DFT results

| formula | symmetry | method | remark | total-energy difference E − E_P63/m [meV/atom] |
|---|---|---|---|---|
| gamma-silicon nitride | #227 | PW91 | doubtful: it includes the strain energy of another functional's geometry | 153.4 |